First-principles data

## In2AlP2As (space group P3m1), neutral Al-on-As antisite, 24-atom cell
DFT (PBE) results
calculated occupied-unoccupied gap: 0.000 eV

## (001)-oriented cubic PdSi surface (space group P2_13), 9.7 Å thick film
DFT (r2SCAN) results
remark: doubtful: it includes the strain energy of another functional's geometry
γ_surf: 0.55 J m-2